First-principles data

| Compound | Symmetry | Case | Method | Remark | Result |
|---|---|---|---|---|---|
| amorphous indium gallium zinc oxide with an atomic ratio of In:Ga:Zn = 1:3:2 | - | O atom (neighbours Ga at 1.87 Å (which has 4 O), Zn at 1.90 Å (4 O), Zn at 1.96 Å (4 O), Zn at 1.98 Å (4 O)), quenched structure 1, no defects | HSE06 ΔSCF on r²SCAN geometries | not checked against measurements; a learned potential made the glass | ΔE_B(O 1s) with respect to the pristine-film O average 0.03 eV |
| the bcc W(110) / about 5 Å of melt-quenched TaN / bcc W(110) junction | - | the lowest in energy of 3 small samples, listed from the bottom up, close-packed rows parallel | DFT (PBEsol) | the same calculation in r2SCAN missed its lab check; a learned potential made the glass; the film has reacted with the leads | rigid-separation work at the weakest cleavage plane 4.72 J m-2; relaxed W_sep at the weakest rigid cut 3.20 J m-2; unrelaxed W_ad, lower W/TaN 5.66 J m-2; rigid W_sep of the interface between TaN and upper W 6.49 J m-2 |
| amorphous silicon oxycarbide with 9% C and no H (modelled as Si42C10O64) | - | reaction Si-O + NH3 → Si-NH2 + H-O of one molecule with one Si-O bond, at one 1.61 Å bond picked as typical, with the attacked Si bonded to 4 O, and the leaving O to 2 Si at an angle of 129° to the bond, before the molecule comes | r²SCAN+rVV10 | the glass is a bond-switching model | partial charge of the attacked silicon from Bader analysis 3.27 e; atoms-in-molecules (AIM) net charge of the leaving oxygen -1.63 e |
| SiH4 on clean Ta-terminated θ-TaN(0001) | - | intact molecule, surface coverage 1.12 nm^-2 | RPBE | the same calculation in r2SCAN+rVV10 missed its lab check; the surface is metastable, as it has a lower form; at best metastable, as a reacted form is lower in r2SCAN+rVV10 | electronic adsorption energy ΔE_ads, exothermic negative -2.35 eV |
| O adatom on the mixed Al/Ir-terminated IrAl(110) surface | - | oxygen in the energetically favored site, area density 2.0 nm⁻² | rev-vdW-DF2 | - | maximum atomic displacement d_max in the host 0.12 Å; host strain energy E_strain 0.18 eV |
| amorphous InGaZnO4 with a low mass density of 4.75 g cm⁻³ | - | Ga atom (bonded to 4 O; 3.59 Å from the defect) at an O vacancy holding two H (charge +2; as one H on metal and a hydroxyl; the missing O was bonded to 2 In, 1 Ga and 1 Zn; nearest metals Ga at 1.9 Å, In at 2.2 Å, In at 2.6 Å, Zn at 2.6 Å and Zn at 3.5 Å) | r2SCAN meta-GGA | not checked against measurements; a learned potential made the glass; without the cell's charged background, about 0.2 eV higher per unit of positive charge; with the core hole its sign may differ | ΔE_B(Ga 1s, initial state) with respect to the pristine-film Ga average 0.15 eV; initial-state contribution to the Ga 1s binding energy shift, referenced to the same atom with no defect present 0.12 eV |
| CO on Si(100)-(2×1) bearing a NH2–H pair on every dimer in the same-side (non-alternating) arrangement along the row | - | coverage 0.85 per nm², reacted: CH2NO (with NH2 from the surface, on Si) | RPBE-D3//r²SCAN+rVV10 | not checked against measurements; other products may be lower | reactive adsorption energy relative to the gas-phase molecule (negative = exothermic) -0.70 eV |
| Al3Sc | Pm-3m | Ge replacing Sc at an intrinsic superlattice stacking fault with (111) fault plane, R = 1/3[-1-12] | r2SCAN meta-GGA | - | germanium Bader net charge at the nearest site to the fault plane -0.95 e; distance between germanium and its closest atom, for Ge on the site nearest the fault plane 2.763 Å; net atomic charge of Ge from Bader analysis, far from the fault -0.93 e; Ge nearest-neighbour distance far from the fault plane 2.711 Å; defect relaxation volume away from the fault, in the bulk-like region 1.6 Å^3 |
| hydroxylated m-HfO2(-111) with terminal and bridging OH coverages of 2.3 and 2.3 nm⁻² | - | C atom (bonded to H and 2 C; one of 5 alike) of intact adsorbed aniline, coverage = 0.76/nm2 | r²SCAN ΔSCF on r²SCAN+rVV10 geometries | not checked against measurements | core-level C 1s binding-energy shift (relative to C bonded to H and 2 C in gaseous aniline, 1.39 and 1.40 Å from its heavy neighbours) 0.00 eV; initial-state part of the C 1s shift (relative to C bonded to H and 2 C in gaseous aniline, 1.39 and 1.40 Å from its heavy neighbours) 1.01 eV; final-state (screening) part of the C 1s shift (relative to C bonded to H and 2 C in gaseous aniline, 1.39 and 1.40 Å from its heavy neighbours) -1.01 eV |
| Sn single atom on defective free-standing 1H-WSe2 monolayer with a four-atom vacancy (1 W + 3 neighbouring Se) cut from the upper side | - | where the adatom comes to rest after approaching the upper face | r²SCAN+rVV10 | - | Bader charge on the Sn atom 0.47 e; site-projected moment of Sn (Hirshfeld scheme) 0.21 μB; total spin moment M_tot 2 μB; distance of closest approach between Sn and W atoms 2.91 Å |
| gaseous Cu(NHMe) | - | name: (methylamido)copper | ωB97M-V//ωB97X-D3(BJ) | - | change in cation energy upon geometry optimization from the neutral structure -0.38 eV; energy of the relaxed anion relative to the anion at the neutral geometry -0.03 eV |
| reaction Ru(CH3)Cp(CO)2(g) + 14 H2O(g) → Ru(s) + 8 CO2(g) + 18 H2(g) | - | - | rev-vdW-DF2 | this method missed its lab check, putting depositions too far uphill | reaction energy (electronic) 5.32 eV; ΔG_rxn (200 °C, each gas at 1 bar) -3.19 eV; ΔG_rxn (300 °C, each gas at 1 bar) -4.31 eV; ΔG_rxn (400 °C, each gas at 1 bar) -5.48 eV |
| polar orthorhombic (Pca21) ZrO2 with Ti on 6.25% of the cation sites | - | stress-free, one quasi-random Zr30Ti2O64 cell | DFT (PBEsol) | not checked against measurements | arithmetic mean of the Voigt and Reuss bulk moduli 184 GPa; Hill-averaged shear modulus 99 GPa |
| potassium–rubidium neutral-atom pair in isolation | - | lowest-lying state found, measured from the free-atom dissociation limit | scalar-relativistic Hartree-Fock | not checked against measurements | pair interaction energy at an interatomic distance of 1.2 Å 76.56 eV; pair interaction energy at an interatomic distance of 1.3 Å 56.24 eV; pair interaction energy at an interatomic distance of 1.4 Å 41.33 eV; pair interaction energy at an interatomic distance of 1.5 Å 30.61 eV; pair interaction energy at an interatomic distance of 1.6 Å 22.73 eV; pair interaction energy at an interatomic distance of 1.8 Å 12.59 eV |
| gaseous MgF2⁻ | - | doublet, anion of: magnesium difluoride | ωB97X-D3(BJ) | - | distance from central Mg to ligand F 1.826 Å; F-Mg-F bond angle 123 degrees |
| B2 OsAl | - | - | r²SCAN+SOC | not checked against measurements | total Fermi surface area, summed over both spins 50.2 Å⁻²; mean Fermi velocity v_F 7.81 ×10⁵ m/s; g(E_F), electronic density of states per atom at the Fermi level 0.607 states/(eV atom) |